Calculated properties

crystal & system & functional & remark & result \\
\hline
Ni_5/α-cristobalite SiO$_{2}$(101), F coverage 4.9 per nm² & most stable structure located, not reacted with the substrate & rev-vdW-DF2 & the same calculation in r2SCAN+rVV10 missed its lab check; an atom lies within the surface; includes the cost of raising sunken adatoms to the surface & energy released per atom when isolated adatoms aggregate into the cluster (positive if exothermic) 1.49 eV; energy to remove one atom from the cluster as an isolated adatom 2.04 eV \\
a 4-atom Mg cluster on bare α-Al2O3(0001) & lowest form found, unreacted with the surface & r²SCAN+rVV10 & this method missed its lab check & energy released per atom when isolated adatoms aggregate into the cluster (positive if exothermic) 0.11 eV; energy to remove one atom from the cluster as an isolated adatom -0.10 eV; E$_{f}$/atom, referenced to the bulk metal 0.01 eV; cohesive energy per atom of the adsorbed cluster, including its bonding to the surface, vs. free atoms (positive = bound) 1.81 eV; energy required to break up into separate 2- and 2-atom clusters on the surface 0.97 eV \\